Calculated properties

Ba2ZnSnS5 in Cmc21, at 600 K; r²SCAN+rVV10; frequency below which phonons contribute 50% of κ_L 33 1/cm; frequency below which phonons contribute 90% of κ_L 94 1/cm
RbUO3 in Pm-3m, at 600 K; r²SCAN+U; frequency below which phonons contribute 50% of κ_L 101 1/cm; frequency below which phonons contribute 90% of κ_L 318 1/cm
B2CS in I-42d, at 300 K; r²SCAN; frequency below which phonons contribute 50% of κ_L 202 1/cm; frequency below which phonons contribute 90% of κ_L 405 1/cm
LiVO2(TeO3) in P212121, at 300 K; r²SCAN; frequency below which phonons contribute 50% of κ_L 43 1/cm; frequency below which phonons contribute 90% of κ_L 207 1/cm